DFT results

formula & space group & system & theory & remark & result \\
\hline
Mg$_{2}$Te$_{3}$O$_{8}$ & C2/c, monoclinic & temperature: 300, mass of: Mg, mass: 65.4 & Boltzmann equation in r²SCAN, with Mg's mass set to 65.4 & - & orientation-averaged phonon thermal conductivity at 300 K from the Boltzmann transport equation using r²SCAN and a modified mass for one element 2.98 W/m-K; largest eigenvalue of κ$_{lat}$ (r2SCAN, phonon BTE, T = 300 K, one element's mass altered) 3.68 W/m-K; smallest principal component of the lattice thermal conductivity tensor at 300 K from the Boltzmann transport equation with r²SCAN and a modified mass for one element 2.63 W/m-K; ratio of maximum to minimum directional lattice thermal conductivity at 300 K from the Boltzmann transport equation with r2SCAN and an altered atomic mass for one element 1.40; direction-averaged κ$_{L}$ at 300 K without isotope scattering (r2SCAN phonon BTE, modified atomic mass for one element) 3.00 W/m-K; average phonon linewidth-to-frequency ratio at 300 K from the r2SCAN Boltzmann transport equation with the mass of one element modified 2.40 % \\
BaCaMgBi2 & Cmc21 & temperature: 300, mass of: Bi, mass: 74.9 & Boltzmann equation in r²SCAN+rVV10, with Bi's mass set to 74.9 & - & orientation-averaged phonon thermal conductivity at 300 K from the Boltzmann transport equation using r²SCAN and a modified mass for one element 1.85 W/m-K; largest eigenvalue of κ$_{lat}$ (r2SCAN, phonon BTE, T = 300 K, one element's mass altered) 2.31 W/m-K; smallest principal component of the lattice thermal conductivity tensor at 300 K from the Boltzmann transport equation with r²SCAN and a modified mass for one element 1.53 W/m-K; ratio of maximum to minimum directional lattice thermal conductivity at 300 K from the Boltzmann transport equation with r2SCAN and an altered atomic mass for one element 1.51; direction-averaged κ$_{L}$ at 300 K without isotope scattering (r2SCAN phonon BTE, modified atomic mass for one element) 1.86 W/m-K; average phonon linewidth-to-frequency ratio at 300 K from the r2SCAN Boltzmann transport equation with the mass of one element modified 1.60 % \\
BiScO3 & C2/c & temperature: 300, mass of: Bi, mass: 88.9 & Boltzmann equation in r²SCAN, with Bi's mass set to 88.9 & - & orientation-averaged phonon thermal conductivity at 300 K from the Boltzmann transport equation using r²SCAN and a modified mass for one element 3.01 W/m-K; largest eigenvalue of κ$_{lat}$ (r2SCAN, phonon BTE, T = 300 K, one element's mass altered) 3.44 W/m-K; smallest principal component of the lattice thermal conductivity tensor at 300 K from the Boltzmann transport equation with r²SCAN and a modified mass for one element 2.78 W/m-K; ratio of maximum to minimum directional lattice thermal conductivity at 300 K from the Boltzmann transport equation with r2SCAN and an altered atomic mass for one element 1.24; direction-averaged κ$_{L}$ at 300 K without isotope scattering (r2SCAN phonon BTE, modified atomic mass for one element) 3.01 W/m-K; average phonon linewidth-to-frequency ratio at 300 K from the r2SCAN Boltzmann transport equation with the mass of one element modified 2.96 % \\
Li$_{2}$ZnGeO$_{4}$ & Pc, monoclinic & temperature: 300, mass of: Li, mass: 23.0 & Boltzmann equation in r²SCAN, with Li's mass set to 23 & - & orientation-averaged phonon thermal conductivity at 300 K from the Boltzmann transport equation using r²SCAN and a modified mass for one element 11.29 W/m-K; largest eigenvalue of κ$_{lat}$ (r2SCAN, phonon BTE, T = 300 K, one element's mass altered) 12.70 W/m-K; smallest principal component of the lattice thermal conductivity tensor at 300 K from the Boltzmann transport equation with r²SCAN and a modified mass for one element 10.19 W/m-K; ratio of maximum to minimum directional lattice thermal conductivity at 300 K from the Boltzmann transport equation with r2SCAN and an altered atomic mass for one element 1.25; direction-averaged κ$_{L}$ at 300 K without isotope scattering (r2SCAN phonon BTE, modified atomic mass for one element) 11.66 W/m-K; average phonon linewidth-to-frequency ratio at 300 K from the r2SCAN Boltzmann transport equation with the mass of one element modified 1.44 % \\
Ag2ZnSnS4 & I-42m & temperature: 300, mass of: Ag, mass: 63.5 & Boltzmann equation in r²SCAN, with Ag's mass set to 63.5 & - & orientation-averaged phonon thermal conductivity at 300 K from the Boltzmann transport equation using r²SCAN and a modified mass for one element 1.52 W/m-K; largest eigenvalue of κ$_{lat}$ (r2SCAN, phonon BTE, T = 300 K, one element's mass altered) 1.70 W/m-K; smallest principal component of the lattice thermal conductivity tensor at 300 K from the Boltzmann transport equation with r²SCAN and a modified mass for one element 1.16 W/m-K; ratio of maximum to minimum directional lattice thermal conductivity at 300 K from the Boltzmann transport equation with r2SCAN and an altered atomic mass for one element 1.47; direction-averaged κ$_{L}$ at 300 K without isotope scattering (r2SCAN phonon BTE, modified atomic mass for one element) 1.53 W/m-K; average phonon linewidth-to-frequency ratio at 300 K from the r2SCAN Boltzmann transport equation with the mass of one element modified 5.20 % \\
Mg$_{3}$MnTe$_{4}$ & P$\bar{4}$m2, tetragonal & temperature: 300, grain: 50, mass of: Mg, mass: 112.4 & Boltzmann equation in r²SCAN, with Mg's mass set to 112.4 & without scattering by spins & orientation-averaged phonon thermal conductivity at 300 K from the Boltzmann transport equation using r²SCAN and a modified mass for one element 7.34 W/m-K; largest eigenvalue of κ$_{lat}$ (r2SCAN, phonon BTE, T = 300 K, one element's mass altered) 7.49 W/m-K; smallest principal component of the lattice thermal conductivity tensor at 300 K from the Boltzmann transport equation with r²SCAN and a modified mass for one element 7.02 W/m-K; ratio of maximum to minimum directional lattice thermal conductivity at 300 K from the Boltzmann transport equation with r2SCAN and an altered atomic mass for one element 1.07; direction-averaged κ$_{L}$ at 300 K without isotope scattering (r2SCAN phonon BTE, modified atomic mass for one element) 7.55 W/m-K; lattice thermal conductivity along the a axis at 300 K from the Boltzmann transport equation in r2SCAN with the atomic mass of one element changed 7.49 W/m-K \\
HgCdTe$_{2}$ & P$\bar{4}$m2, tetragonal & temperature: 300, mass of: Hg, mass: 65.4 & Boltzmann equation in r²SCAN+rVV10, with Hg's mass set to 65.4 & - & orientation-averaged phonon thermal conductivity at 300 K from the Boltzmann transport equation using r²SCAN and a modified mass for one element 1.36 W/m-K; largest eigenvalue of κ$_{lat}$ (r2SCAN, phonon BTE, T = 300 K, one element's mass altered) 1.44 W/m-K; smallest principal component of the lattice thermal conductivity tensor at 300 K from the Boltzmann transport equation with r²SCAN and a modified mass for one element 1.31 W/m-K; ratio of maximum to minimum directional lattice thermal conductivity at 300 K from the Boltzmann transport equation with r2SCAN and an altered atomic mass for one element 1.10; direction-averaged κ$_{L}$ at 300 K without isotope scattering (r2SCAN phonon BTE, modified atomic mass for one element) 1.36 W/m-K; average phonon linewidth-to-frequency ratio at 300 K from the r2SCAN Boltzmann transport equation with the mass of one element modified 5.40 % \\
spinel Y$_{2}$MgTe$_{4}$ & - & temperature: 300, mass of: Mg, mass: 112.0 & Boltzmann equation in r²SCAN, with Mg's mass set to 112 & - & orientation-averaged phonon thermal conductivity at 300 K from the Boltzmann transport equation using r²SCAN and a modified mass for one element 3.09 W/m-K; largest eigenvalue of κ$_{lat}$ (r2SCAN, phonon BTE, T = 300 K, one element's mass altered) 3.09 W/m-K; smallest principal component of the lattice thermal conductivity tensor at 300 K from the Boltzmann transport equation with r²SCAN and a modified mass for one element 3.09 W/m-K; ratio of maximum to minimum directional lattice thermal conductivity at 300 K from the Boltzmann transport equation with r2SCAN and an altered atomic mass for one element 1.00; direction-averaged κ$_{L}$ at 300 K without isotope scattering (r2SCAN phonon BTE, modified atomic mass for one element) 3.13 W/m-K; average phonon linewidth-to-frequency ratio at 300 K from the r2SCAN Boltzmann transport equation with the mass of one element modified 1.32 % \\
MgZnTi$_{2}$O$_{6}$ & R3, rhombohedral & temperature: 300, mass of: Zn, mass: 24.3 & Boltzmann equation in r²SCAN, with Zn's mass set to 24.3 & - & orientation-averaged phonon thermal conductivity at 300 K from the Boltzmann transport equation using r²SCAN and a modified mass for one element 8.21 W/m-K; largest eigenvalue of κ$_{lat}$ (r2SCAN, phonon BTE, T = 300 K, one element's mass altered) 8.54 W/m-K; smallest principal component of the lattice thermal conductivity tensor at 300 K from the Boltzmann transport equation with r²SCAN and a modified mass for one element 7.55 W/m-K; ratio of maximum to minimum directional lattice thermal conductivity at 300 K from the Boltzmann transport equation with r2SCAN and an altered atomic mass for one element 1.13; direction-averaged κ$_{L}$ at 300 K without isotope scattering (r2SCAN phonon BTE, modified atomic mass for one element) 8.27 W/m-K; average phonon linewidth-to-frequency ratio at 300 K from the r2SCAN Boltzmann transport equation with the mass of one element modified 2.29 % \\
B3 AlSb & - & temperature: 300, mass of: Al, mass: 69.7 & Boltzmann equation in r²SCAN+rVV10, with Al's mass set to 69.7 & - & orientation-averaged phonon thermal conductivity at 300 K from the Boltzmann transport equation using r²SCAN and a modified mass for one element 52.94 W/m-K; largest eigenvalue of κ$_{lat}$ (r2SCAN, phonon BTE, T = 300 K, one element's mass altered) 52.94 W/m-K; smallest principal component of the lattice thermal conductivity tensor at 300 K from the Boltzmann transport equation with r²SCAN and a modified mass for one element 52.94 W/m-K; ratio of maximum to minimum directional lattice thermal conductivity at 300 K from the Boltzmann transport equation with r2SCAN and an altered atomic mass for one element 1.00; direction-averaged κ$_{L}$ at 300 K without isotope scattering (r2SCAN phonon BTE, modified atomic mass for one element) 53.78 W/m-K; average phonon linewidth-to-frequency ratio at 300 K from the r2SCAN Boltzmann transport equation with the mass of one element modified 0.47 % \\
LaSc3Te6 & P21/m & temperature: 300, mass of: Te, mass: 32.0 & Boltzmann equation in r²SCAN+rVV10, with Te's mass set to 32 & - & orientation-averaged phonon thermal conductivity at 300 K from the Boltzmann transport equation using r²SCAN and a modified mass for one element 2.17 W/m-K; largest eigenvalue of κ$_{lat}$ (r2SCAN, phonon BTE, T = 300 K, one element's mass altered) 3.20 W/m-K; smallest principal component of the lattice thermal conductivity tensor at 300 K from the Boltzmann transport equation with r²SCAN and a modified mass for one element 1.27 W/m-K; ratio of maximum to minimum directional lattice thermal conductivity at 300 K from the Boltzmann transport equation with r2SCAN and an altered atomic mass for one element 2.52; direction-averaged κ$_{L}$ at 300 K without isotope scattering (r2SCAN phonon BTE, modified atomic mass for one element) 2.18 W/m-K; average phonon linewidth-to-frequency ratio at 300 K from the r2SCAN Boltzmann transport equation with the mass of one element modified 1.61 % \\
BaW$_{2}$O$_{4}$(PO$_{4}$)$_{2}$ & P2$_{1}$/c, monoclinic & temperature: 300, mass of: W, mass: 96.0 & Boltzmann equation in r²SCAN, with W's mass set to 96 & - & orientation-averaged phonon thermal conductivity at 300 K from the Boltzmann transport equation using r²SCAN and a modified mass for one element 2.66 W/m-K; largest eigenvalue of κ$_{lat}$ (r2SCAN, phonon BTE, T = 300 K, one element's mass altered) 3.93 W/m-K; smallest principal component of the lattice thermal conductivity tensor at 300 K from the Boltzmann transport equation with r²SCAN and a modified mass for one element 1.96 W/m-K; ratio of maximum to minimum directional lattice thermal conductivity at 300 K from the Boltzmann transport equation with r2SCAN and an altered atomic mass for one element 2.01; direction-averaged κ$_{L}$ at 300 K without isotope scattering (r2SCAN phonon BTE, modified atomic mass for one element) 2.67 W/m-K; average phonon linewidth-to-frequency ratio at 300 K from the r2SCAN Boltzmann transport equation with the mass of one element modified 1.68 % \\
K2MnCr2S6 & C2/m & temperature: 300, mass of: K, mass: 300.0 & Boltzmann equation in r²SCAN, with K's mass set to 300 & without scattering by spins & orientation-averaged phonon thermal conductivity at 300 K from the Boltzmann transport equation using r²SCAN and a modified mass for one element 5.38 W/m-K; largest eigenvalue of κ$_{lat}$ (r2SCAN, phonon BTE, T = 300 K, one element's mass altered) 7.75 W/m-K; smallest principal component of the lattice thermal conductivity tensor at 300 K from the Boltzmann transport equation with r²SCAN and a modified mass for one element 1.24 W/m-K; ratio of maximum to minimum directional lattice thermal conductivity at 300 K from the Boltzmann transport equation with r2SCAN and an altered atomic mass for one element 6.26; direction-averaged κ$_{L}$ at 300 K without isotope scattering (r2SCAN phonon BTE, modified atomic mass for one element) 5.45 W/m-K; lattice thermal conductivity along the a axis at 300 K from the Boltzmann transport equation in r2SCAN with the atomic mass of one element changed 7.75 W/m-K \\
CdZnS$_{2}$ & P$\bar{4}$m2, tetragonal & temperature: 300, mass of: Zn, mass: 9.0 & Boltzmann equation in r²SCAN, with Zn's mass set to 9 & - & orientation-averaged phonon thermal conductivity at 300 K from the Boltzmann transport equation using r²SCAN and a modified mass for one element 12.85 W/m-K; largest eigenvalue of κ$_{lat}$ (r2SCAN, phonon BTE, T = 300 K, one element's mass altered) 13.91 W/m-K; smallest principal component of the lattice thermal conductivity tensor at 300 K from the Boltzmann transport equation with r²SCAN and a modified mass for one element 10.73 W/m-K; ratio of maximum to minimum directional lattice thermal conductivity at 300 K from the Boltzmann transport equation with r2SCAN and an altered atomic mass for one element 1.30; direction-averaged κ$_{L}$ at 300 K without isotope scattering (r2SCAN phonon BTE, modified atomic mass for one element) 13.28 W/m-K; average phonon linewidth-to-frequency ratio at 300 K from the r2SCAN Boltzmann transport equation with the mass of one element modified 1.37 % \\
chalcopyrite MgGeAs$_{2}$ & - & temperature: 300, mass of: Mg, mass: 112.4 & Boltzmann equation in r²SCAN+rVV10, with Mg's mass set to 112.4 & - & orientation-averaged phonon thermal conductivity at 300 K from the Boltzmann transport equation using r²SCAN and a modified mass for one element 9.95 W/m-K; largest eigenvalue of κ$_{lat}$ (r2SCAN, phonon BTE, T = 300 K, one element's mass altered) 10.14 W/m-K; smallest principal component of the lattice thermal conductivity tensor at 300 K from the Boltzmann transport equation with r²SCAN and a modified mass for one element 9.86 W/m-K; ratio of maximum to minimum directional lattice thermal conductivity at 300 K from the Boltzmann transport equation with r2SCAN and an altered atomic mass for one element 1.03; direction-averaged κ$_{L}$ at 300 K without isotope scattering (r2SCAN phonon BTE, modified atomic mass for one element) 10.31 W/m-K; average phonon linewidth-to-frequency ratio at 300 K from the r2SCAN Boltzmann transport equation with the mass of one element modified 0.90 % \\
LiNbO3-type ZnSnO$_{3}$ & - & temperature: 300, mass of: Zn, mass: 24.3 & Boltzmann equation in r²SCAN, with Zn's mass set to 24.3 & - & orientation-averaged phonon thermal conductivity at 300 K from the Boltzmann transport equation using r²SCAN and a modified mass for one element 9.62 W/m-K; largest eigenvalue of κ$_{lat}$ (r2SCAN, phonon BTE, T = 300 K, one element's mass altered) 10.41 W/m-K; smallest principal component of the lattice thermal conductivity tensor at 300 K from the Boltzmann transport equation with r²SCAN and a modified mass for one element 9.22 W/m-K; ratio of maximum to minimum directional lattice thermal conductivity at 300 K from the Boltzmann transport equation with r2SCAN and an altered atomic mass for one element 1.13; direction-averaged κ$_{L}$ at 300 K without isotope scattering (r2SCAN phonon BTE, modified atomic mass for one element) 9.73 W/m-K; average phonon linewidth-to-frequency ratio at 300 K from the r2SCAN Boltzmann transport equation with the mass of one element modified 1.90 % \\